Computed values

Within r²SCAN, HfTa$_{2}$B$_{4}$ (#71) is found to have a formation enthalpy of -0.95 eV/atom.

Within r²SCAN, MgNi4O6 (Cmcm) is found to have a formation enthalpy of -1.41 eV/atom.

GdRhTe (Pnma) was studied in r²SCAN+rVV10, where its formation enthalpy equals -1.12 eV/atom.

Hf$_{2}$TiN (#71) was studied in r²SCAN, where its formation enthalpy equals -1.04 eV/atom.

TmPt$_{7}$ (#225) was studied in r²SCAN, where its formation enthalpy equals -0.56 eV/atom.

Ti$_{3}$PtC$_{2}$ (#194) was studied in r²SCAN, where its formation enthalpy equals -0.96 eV/atom.

Au$_{2}$CdSn (#6) was studied in r²SCAN, where its formation enthalpy equals -0.14 eV/atom.

Within r²SCAN, Pb$_{3}$GeO$_{5}$ (#4) is found to have a formation enthalpy of -1.47 eV/atom.